When the (110) surface of α-WB [I41/amd] (4.4 Å film) is calculated with vdW-DF, the work function is 4.7 eV.

When the (001) surface plane of B31 NiSi (11.0-Å-thick slab) is calculated with PBEsol, the work function is 4.5 eV. As measured, NiSi (Pnma) has a work function of 4.7 eV.